DFT results

amorphous In-Ga oxide (In:Ga = 2:1), In atom (bonded to 7 O; to 6 O without the defect; 2.63 Å from the defect) at interstitial H (charge -1; as a hydroxyl; nearest metals In at 2.6 Å, In at 2.6 Å, Ga at 2.8 Å, Ga at 2.9 Å and In at 2.9 Å)
functional: DFT (r2SCAN)
remark: such values missed their lab check, which had only other elements; a learned potential made the glass; it may ionize in a larger cell; metals trap two of the electrons, and in HSE06 such forms are almost never as stable as charge +1; includes a lasting rearrangement of the glass; the sign means little, as η is near 1
¹¹⁵In nuclear quadrupole coupling constant (C_Q): 152 MHz
electric field gradient asymmetry parameter: 0.97